DFT results

anatase TiO2 in I41/amd, vacancy of Ti, net spin 2 μB at charge 0 and 1 μB at charge -1, in a metastable form at charge 0
functional: r²SCAN
remark: one charge is never the lowest (negative U); from an extrapolated curve; such values missed their lab check
ΔE_rel at q = 0, initial geometry q = -1: 0.93 eV

monoclinic hafnium(IV) oxide in P2₁/c, No. 14, complex formed by a substitutional Sn impurity at the Hf site and Li in an interstitial position (Sn_Hf–Liᵢ), N↑ − N↓ equivalent to 1 μB at q = 0 and 0 μB at q = -1, higher-lying local minimum at q = 0
functional: DD-r2SCAN
remark: one charge is never the lowest (negative U); such values missed their lab check
ΔE_rel at q = 0, initial geometry q = -1: 1.23 eV
electron–phonon coupling strength (Huang–Rhys factor) in charge state 0, from the geometry of charge state -1: 26
effective phonon energy at charge 0, 0/-1 configuration coordinate: 43 meV
ΔE_rel at q = -1, initial geometry q = 0: 1.19 eV
electron–phonon coupling strength (Huang–Rhys factor) in charge state -1, from the geometry of charge state 0: 26
effective phonon energy at charge -1, 0/-1 configuration coordinate: 41 meV

monoclinic ZrO2 in P21/c, Fe on Zr's site, net spin 6 μB at charge +2 and 5 μB at charge +1
functional: r²SCAN
remark: the spin is unsure; one charge would lose its carrier to a band; from an extrapolated curve; such values missed their lab check
ΔE_rel at q = +2, initial geometry q = +1: 0.65 eV
electron–phonon coupling strength (Huang–Rhys factor) in charge state +2, from the geometry of charge state +1: 16

β-gallium sesquioxide in C2/m, No. 12, complex formed by a substitutional Mg impurity at the Ga site and a Ga vacancy (MgGa–VGa), on a 4-coordinated Ga (⟨Ga–O⟩ = 1.84 Å) and a 6-coordinated Ga (⟨Ga–O⟩ = 2.00 Å), M = 1 μB (q = +1) and 2 μB (q = 0), metastable structure at q = +1, 0
functional: HSE
remark: the same atoms are lower as another defect; may be a broken-symmetry spin state; one charge is never the lowest (negative U); the pair isn't bound at some charges; such values missed their lab check
ΔE_rel at q = +1, initial geometry q = 0: 1.07 eV
electron–phonon coupling strength (Huang–Rhys factor) in charge state +1, from the geometry of charge state 0: 26
effective phonon energy at charge +1, +1/0 configuration coordinate: 35 meV
ΔE_rel at q = 0, initial geometry q = +1: 1.14 eV
electron–phonon coupling strength (Huang–Rhys factor) in charge state 0, from the geometry of charge state +1: 26
effective phonon energy at charge 0, +1/0 configuration coordinate: 37 meV

gallium mononitride (GaN), complex formed by a substitutional P impurity at the N site and a Ga vacancy (PN–VGa), N↑ − N↓ equivalent to 1 μB at q = -2 and 0 μB at q = -3
functional: DD-r2SCAN
remark: the same atoms are lower as another defect; such values missed their lab check
ΔE_rel at q = -2, initial geometry q = -3: 0.48 eV
electron–phonon coupling strength (Huang–Rhys factor) in charge state -2, from the geometry of charge state -3: 12
effective phonon energy at charge -2, -2/-3 configuration coordinate: 31 meV
ΔE_rel at q = -3, initial geometry q = -2: 0.51 eV
electron–phonon coupling strength (Huang–Rhys factor) in charge state -3, from the geometry of charge state -2: 13
effective phonon energy at charge -3, -2/-3 configuration coordinate: 31 meV

wurtzite AlN in P63mc, Li on Al's site, net spin 3 μB at charge +1 and 2 μB at charge 0, in a metastable form at charge 0
functional: HSE
remark: the spin is unsure; such values missed their lab check
ΔE_rel at q = +1, initial geometry q = 0: 0.65 eV
electron–phonon coupling strength (Huang–Rhys factor) in charge state +1, from the geometry of charge state 0: 10
effective phonon energy at charge +1, +1/0 configuration coordinate: 53 meV
ΔE_rel at q = 0, initial geometry q = +1: 0.71 eV
electron–phonon coupling strength (Huang–Rhys factor) in charge state 0, from the geometry of charge state +1: 10
effective phonon energy at charge 0, +1/0 configuration coordinate: 59 meV

zinc monoselenide (ZnSe), Se-on-Zn antisite defect (SeZn), N↑ − N↓ equivalent to 0 μB at q = +2 and 1 μB at q = +1
functional: DD-r2SCAN
remark: a lower electronic state was found; such values missed their lab check
ΔE_rel at q = +2, initial geometry q = +1: 0.72 eV
electron–phonon coupling strength (Huang–Rhys factor) in charge state +2, from the geometry of charge state +1: 46
effective phonon energy at charge +2, +2/+1 configuration coordinate: 15 meV
ΔE_rel at q = +1, initial geometry q = +2: 0.95 eV
electron–phonon coupling strength (Huang–Rhys factor) in charge state +1, from the geometry of charge state +2: 60
effective phonon energy at charge +1, +2/+1 configuration coordinate: 15 meV

cubic scandium sesquioxide, O vacancy (VO), N↑ − N↓ equivalent to 0 μB at q = +2 and 1 μB at q = +1
functional: r²SCAN
remark: such values missed their lab check
ΔE_rel at q = +2, initial geometry q = +1: 1.06 eV
electron–phonon coupling strength (Huang–Rhys factor) in charge state +2, from the geometry of charge state +1: 22
effective phonon energy at charge +2, +2/+1 configuration coordinate: 40 meV
ΔE_rel at q = +1, initial geometry q = +2: 1.05 eV
electron–phonon coupling strength (Huang–Rhys factor) in charge state +1, from the geometry of charge state +2: 22
effective phonon energy at charge +1, +2/+1 configuration coordinate: 42 meV

cubic yttrium sesquioxide in Ia3̄, No. 206, O self-interstitial (Oᵢ), N↑ − N↓ equivalent to 0 μB at q = 0 and 1 μB at q = -1, higher-lying local minimum at q = 0
functional: HSE
remark: a lower electronic state was found; one charge is never the lowest (negative U); such values missed their lab check
ΔE_rel at q = 0, initial geometry q = -1: 2.84 eV

bixbyite diindium trioxide in Ia3̄, No. 206, complex formed by a substitutional Zn impurity at the In site and H in an interstitial position (Zn_In–Hᵢ), indium site having 6 oxygen neighbours, mean distance 2.19 Å, excess of spin-up over spin-down worth 1 μB at charge +1 and 0 μB at charge 0, charge 0 relaxed to a metastable form
functional: HISS
remark: such values missed their lab check
ΔE_rel at q = +1, initial geometry q = 0: 1.09 eV
electron–phonon coupling strength (Huang–Rhys factor) in charge state +1, from the geometry of charge state 0: 35
effective phonon energy at charge +1, +1/0 configuration coordinate: 27 meV
ΔE_rel at q = 0, initial geometry q = +1: 1.36 eV
electron–phonon coupling strength (Huang–Rhys factor) in charge state 0, from the geometry of charge state +1: 41
effective phonon energy at charge 0, +1/0 configuration coordinate: 30 meV

elemental silicon (Si), complex formed by a substitutional In impurity and Fe in an interstitial position (In_Si–Feᵢ), N↑ − N↓ equivalent to 4 μB at q = +1 and 3 μB at q = 0
functional: DD-r2SCAN
remark: such values missed their lab check
ΔE_rel at q = +1, initial geometry q = 0: 0.07 eV
electron–phonon coupling strength (Huang–Rhys factor) in charge state +1, from the geometry of charge state 0: 3.6
effective phonon energy at charge +1, +1/0 configuration coordinate: 21 meV
ΔE_rel at q = 0, initial geometry q = +1: 0.08 eV
electron–phonon coupling strength (Huang–Rhys factor) in charge state 0, from the geometry of charge state +1: 3.5
effective phonon energy at charge 0, +1/0 configuration coordinate: 21 meV

InGaZnO4 in P2/m, Sn on In's site next to interstitial O, with its cations ordered, on the In site with 6 O neighbours at a mean 2.19 Å, net spin 1 μB at charge 0 and 0 μB at charge -1
functional: DD-r2SCAN
remark: one charge is never the lowest (negative U); it has rearranged away from the named sites; the pair isn't bound at some charges; such values missed their lab check
ΔE_rel at q = 0, initial geometry q = -1: 1.06 eV
ΔE_rel at q = -1, initial geometry q = 0: 2.11 eV

Ga₇AlAs₈ in F4̄3m, No. 216, substitutional Ni impurity at the Al site (NiAl), ordered alloy
functional: r2SCAN with HSE06 band edges
remark: unreliable, as a larger cell changes the relaxation energy greatly; this method missed its lab check on levels
Franck-Condon shift d_FC for capture of an electron by a center of charge 0: 0.14 eV
avg. phonon energy (e⁻ capture at q = 0): 21 meV

zinc monoxide (ZnO), O self-interstitial (Oᵢ), N↑ − N↓ equivalent to 1 μB at q = +1 and 0 μB at q = 0
functional: HISS
remark: such values missed their lab check
ΔE_rel at q = +1, initial geometry q = 0: 1.21 eV
electron–phonon coupling strength (Huang–Rhys factor) in charge state +1, from the geometry of charge state 0: 34
effective phonon energy at charge +1, +1/0 configuration coordinate: 32 meV
ΔE_rel at q = 0, initial geometry q = +1: 1.47 eV
electron–phonon coupling strength (Huang–Rhys factor) in charge state 0, from the geometry of charge state +1: 37
effective phonon energy at charge 0, +1/0 configuration coordinate: 37 meV

zinc-blende GaP in F-43m, Rh on Ga's site, net spin 0 μB at charge +2 and 1 μB at charge +1
functional: DD-r2SCAN
remark: such values missed their lab check
ΔE_rel at q = +2, initial geometry q = +1: 0.17 eV
electron–phonon coupling strength (Huang–Rhys factor) in charge state +2, from the geometry of charge state +1: 8.7
effective phonon energy at charge +2, +2/+1 configuration coordinate: 18 meV
ΔE_rel at q = +1, initial geometry q = +2: 0.19 eV
electron–phonon coupling strength (Huang–Rhys factor) in charge state +1, from the geometry of charge state +2: 9.3
effective phonon energy at charge +1, +2/+1 configuration coordinate: 19 meV

cubic diamond (carbon), substitutional Se impurity (SeC), N↑ − N↓ equivalent to 0 μB at q = 0 and 1 μB at q = -1, higher-lying local minimum at q = 0
functional: DD-r2SCAN
remark: such values missed their lab check
ΔE_rel at q = 0, initial geometry q = -1: 0.28 eV
electron–phonon coupling strength (Huang–Rhys factor) in charge state 0, from the geometry of charge state -1: 4.1
effective phonon energy at charge 0, 0/-1 configuration coordinate: 68 meV
ΔE_rel at q = -1, initial geometry q = 0: 0.20 eV
electron–phonon coupling strength (Huang–Rhys factor) in charge state -1, from the geometry of charge state 0: 3.6
effective phonon energy at charge -1, 0/-1 configuration coordinate: 57 meV